Computed values

- GdTa3O9 (P2_1/m): r2SCAN shifted to the HSE06 gap refractive index extrapolated to infinite wavelength 2.13, clamped-ion dielectric permittivity ε(∞) 4.55, real part of the complex refractive index at 589 nm 2.19, long-wavelength Δn 0.083, birefringence at 589 nm 0.096, Abbe's number 30
- PuHO (P4/nmm): r2SCAN shifted to the HSE06 gap refractive index extrapolated to infinite wavelength 2.49, clamped-ion dielectric permittivity ε(∞) 6.19, real part of the complex refractive index at 589 nm 3.18, long-wavelength Δn 0.346, birefringence at 589 nm 1.387, direct absorption onset at α = 1 μm⁻¹ 2.24 eV
- Na4CdZnSi4O12 (C2): r2SCAN shifted to the HSE06 gap refractive index extrapolated to infinite wavelength 1.57, clamped-ion dielectric permittivity ε(∞) 2.47, real part of the complex refractive index at 589 nm 1.58, long-wavelength Δn 0.006, birefringence at 589 nm 0.006, Abbe's number 57
- Li3SbS4 (I-42m): r2SCAN shifted to the HSE06 gap refractive index extrapolated to infinite wavelength 2.11, clamped-ion dielectric permittivity ε(∞) 4.47, real part of the complex refractive index at 589 nm 2.21, long-wavelength Δn 0.033, birefringence at 589 nm 0.045, Abbe's number 14
- RbTlCa2F6 (Fm-3m): r2SCAN shifted to the HSE06 gap refractive index extrapolated to infinite wavelength 1.57, clamped-ion dielectric permittivity ε(∞) 2.47, real part of the complex refractive index at 589 nm 1.59, Abbe's number 48, direct absorption onset at α = 1 μm⁻¹ 6.79 eV, calculated offset of the absorption onset above the band gap 0.10 eV
- SrNi2Fe(PO4)3 (Imma): r2SCAN+U shifted to the HSE06 gap refractive index extrapolated to infinite wavelength 1.76, clamped-ion dielectric permittivity ε(∞) 3.11, real part of the complex refractive index at 589 nm 1.80, long-wavelength Δn 0.013, birefringence at 589 nm 0.027, Abbe's number 26
- BiScV2O8 (P-3m1): r2SCAN shifted to the HSE06 gap + SOC refractive index extrapolated to infinite wavelength 2.13, clamped-ion dielectric permittivity ε(∞) 4.52, real part of the complex refractive index at 589 nm 2.21, long-wavelength Δn 0.109, birefringence at 589 nm 0.097, Abbe's number 18
- α-Li4Zn(PO4)2: r2SCAN shifted to the HSE06 gap refractive index extrapolated to infinite wavelength 1.57, clamped-ion dielectric permittivity ε(∞) 2.46, real part of the complex refractive index at 589 nm 1.58, long-wavelength Δn 0.005, birefringence at 589 nm 0.005, Abbe's number 80
- Rb2Hg(CN)4 (Fd-3m): r2SCAN+rVV10 shifted to the HSE06 gap refractive index extrapolated to infinite wavelength 1.51, clamped-ion dielectric permittivity ε(∞) 2.28, real part of the complex refractive index at 589 nm 1.53, Abbe's number 47, direct absorption onset at α = 1 μm⁻¹ 7.49 eV, calculated offset of the absorption onset above the band gap 0.05 eV
- BaSr(CN2)Cl2 (Cm): r2SCAN shifted to the HSE06 gap refractive index extrapolated to infinite wavelength 1.75, clamped-ion dielectric permittivity ε(∞) 3.07, real part of the complex refractive index at 589 nm 1.78, long-wavelength Δn 0.231, birefringence at 589 nm 0.253, Abbe's number 38
- Cu6TaVTe8 (P-4m2): r2SCAN+rVV10 shifted to the HSE06 gap refractive index extrapolated to infinite wavelength 3.17, clamped-ion dielectric permittivity ε(∞) 10.0, real part of the complex refractive index at 589 nm 4.34, long-wavelength Δn 0.001, birefringence at 589 nm 0.084, direct absorption onset at α = 1 μm⁻¹ 1.87 eV
- K3ErBi2S6 (C2/m): r2SCAN+rVV10 shifted to the HSE06 gap refractive index extrapolated to infinite wavelength 2.53, clamped-ion dielectric permittivity ε(∞) 6.42, real part of the complex refractive index at 589 nm 2.74, long-wavelength Δn 0.223, birefringence at 589 nm 0.305, Abbe's number 9.3
- NaAc2WO6 (R-3): r2SCAN+U shifted to the HSE06 gap refractive index extrapolated to infinite wavelength 2.17, clamped-ion dielectric permittivity ε(∞) 4.69, real part of the complex refractive index at 589 nm 1.98, long-wavelength Δn 0.018, birefringence at 589 nm 0.064, direct absorption onset at α = 1 μm⁻¹ 1.83 eV
- Li4FeH6 (Im-3m): r2SCAN shifted to the HSE06 gap refractive index extrapolated to infinite wavelength 1.80, clamped-ion dielectric permittivity ε(∞) 3.23, real part of the complex refractive index at 589 nm 1.84, Abbe's number 28, direct absorption onset at α = 1 μm⁻¹ 4.19 eV, calculated offset of the absorption onset above the band gap 0.29 eV
- GaRhTaO6 (P4_2nm): r2SCAN shifted to the HSE06 gap refractive index extrapolated to infinite wavelength 2.59, clamped-ion dielectric permittivity ε(∞) 6.71, real part of the complex refractive index at 589 nm 3.61, long-wavelength Δn 0.010, birefringence at 589 nm 0.570, direct absorption onset at α = 1 μm⁻¹ 1.74 eV
- Na2VF6 (C2/m): r2SCAN+U shifted to the HSE06 gap refractive index extrapolated to infinite wavelength 1.50, clamped-ion dielectric permittivity ε(∞) 2.26, real part of the complex refractive index at 589 nm 1.52, long-wavelength Δn 0.019, birefringence at 589 nm 0.021, Abbe's number 41
- Rb2U3MoO12 (C2/m): r2SCAN+U shifted to the HSE06 gap refractive index extrapolated to infinite wavelength 2.18, clamped-ion dielectric permittivity ε(∞) 4.74, real part of the complex refractive index at 589 nm 2.40, long-wavelength Δn 0.109, birefringence at 589 nm 0.431, direct absorption onset at α = 1 μm⁻¹ 1.70 eV
- TlUF6 (Fm-3m): r2SCAN+U shifted to the HSE06 gap refractive index extrapolated to infinite wavelength 1.44, clamped-ion dielectric permittivity ε(∞) 2.08, real part of the complex refractive index at 589 nm 1.46, Abbe's number 36, direct absorption onset at α = 1 μm⁻¹ 5.39 eV, calculated offset of the absorption onset above the band gap 1.04 eV
- PdTeO3 (P2_1/m): r2SCAN+rVV10 shifted to the HSE06 gap refractive index extrapolated to infinite wavelength 2.30, clamped-ion dielectric permittivity ε(∞) 5.27, real part of the complex refractive index at 589 nm 2.43, long-wavelength Δn 0.145, birefringence at 589 nm 0.191, direct absorption onset at α = 1 μm⁻¹ 2.82 eV
- La3AmZr4O14 (R-3m): r2SCAN shifted to the HSE06 gap refractive index extrapolated to infinite wavelength 1.95, clamped-ion dielectric permittivity ε(∞) 3.82, real part of the complex refractive index at 589 nm 1.98, long-wavelength Δn 0.008, birefringence at 589 nm 0.008, Abbe's number 52
- Sr4PbPt4O11 (P-1): r2SCAN shifted to the HSE06 gap refractive index extrapolated to infinite wavelength 2.50, clamped-ion dielectric permittivity ε(∞) 6.23, real part of the complex refractive index at 589 nm 2.77, long-wavelength Δn 0.048, birefringence at 589 nm 0.074, direct absorption onset at α = 1 μm⁻¹ 2.22 eV
- Ca2TiVO6 (P2_1/c): r2SCAN+U shifted to the HSE06 gap refractive index extrapolated to infinite wavelength 2.32, clamped-ion dielectric permittivity ε(∞) 5.39, real part of the complex refractive index at 589 nm 2.54, long-wavelength Δn 0.061, birefringence at 589 nm 0.143, direct absorption onset at α = 1 μm⁻¹ 2.36 eV
- Tl2OsBr4F2 (C2/m): r2SCAN+rVV10 shifted to the HSE06 gap refractive index extrapolated to infinite wavelength 2.21, clamped-ion dielectric permittivity ε(∞) 4.89, real part of the complex refractive index at 589 nm 2.45, long-wavelength Δn 0.259, birefringence at 589 nm 0.479, direct absorption onset at α = 1 μm⁻¹ 2.09 eV
- Cs2NiBr5 (I4mm): r2SCAN+U+rVV10 shifted to the HSE06 gap refractive index extrapolated to infinite wavelength 2.47, clamped-ion dielectric permittivity ε(∞) 6.13, real part of the complex refractive index at 589 nm 1.37, long-wavelength Δn 0.604, birefringence at 589 nm 0.374, direct absorption onset at α = 1 μm⁻¹ 0.98 eV
- C8H15N3O3S (P-1): r2SCAN+rVV10 shifted to the HSE06 gap refractive index extrapolated to infinite wavelength 1.69, clamped-ion dielectric permittivity ε(∞) 2.85, real part of the complex refractive index at 589 nm 1.72, long-wavelength Δn 0.244, birefringence at 589 nm 0.271, Abbe's number 32
- Li2TlBr3 (P-4m2): r2SCAN+rVV10 shifted to the HSE06 gap refractive index extrapolated to infinite wavelength 1.93, clamped-ion dielectric permittivity ε(∞) 3.72, real part of the complex refractive index at 589 nm 1.99, long-wavelength Δn 0.015, birefringence at 589 nm 0.018, Abbe's number 23
- Mg2TiSiN4 (Pmn2_1): r2SCAN shifted to the HSE06 gap refractive index extrapolated to infinite wavelength 2.21, clamped-ion dielectric permittivity ε(∞) 4.88, real part of the complex refractive index at 589 nm 2.28, long-wavelength Δn 0.092, birefringence at 589 nm 0.108, Abbe's number 24
- C14H30O22S2Zn (P-1): r2SCAN+rVV10 shifted to the HSE06 gap refractive index extrapolated to infinite wavelength 1.66, clamped-ion dielectric permittivity ε(∞) 2.74, real part of the complex refractive index at 589 nm 1.69, long-wavelength Δn 0.259, birefringence at 589 nm 0.295, Abbe's number 25
- pyrochlore Er2V2O7: r2SCAN+U shifted to the HSE06 gap (remark: 4f levels left out) refractive index extrapolated to infinite wavelength 2.29, clamped-ion dielectric permittivity ε(∞) 5.23, real part of the complex refractive index at 589 nm 2.42, direct absorption onset at α = 1 μm⁻¹ 2.72 eV, calculated offset of the absorption onset above the band gap 0.66 eV, direct absorption onset at α = 10 μm⁻¹ 2.81 eV
- NiIn2SnO6 (R3): r2SCAN+U shifted to the HSE06 gap refractive index extrapolated to infinite wavelength 2.02, clamped-ion dielectric permittivity ε(∞) 4.06, real part of the complex refractive index at 589 nm 2.07, long-wavelength Δn 0.039, birefringence at 589 nm 0.040, Abbe's number 25
- BaFe2CmO5 (P4/mmm): r2SCAN+U shifted to the HSE06 gap refractive index extrapolated to infinite wavelength 2.66, clamped-ion dielectric permittivity ε(∞) 7.08, long-wavelength Δn 0.964, birefringence at 589 nm 1.778, direct absorption onset at α = 1 μm⁻¹ 1.55 eV, calculated offset of the absorption onset above the band gap 0.06 eV
- C4H7NO2S (P2_12_12_1): r2SCAN+rVV10 shifted to the HSE06 gap refractive index extrapolated to infinite wavelength 1.70, clamped-ion dielectric permittivity ε(∞) 2.89, real part of the complex refractive index at 589 nm 1.72, long-wavelength Δn 0.033, birefringence at 589 nm 0.034, Abbe's number 51